DFT results

Formula & System & Functional & Bader charge of Zr (ground state) [e] & Change in the Bader charge of Zr (from the perfect crystal) [e] \\
\hline
baddeleyite (zirconium oxide) & Zr-site Zn (Zn_Zr), charge -2, atom: Zr with 7 O at 1.98 to 2.31 Å, 3.8 Å from the defect & DFT-r2SCAN & 2.64 & -0.03 \\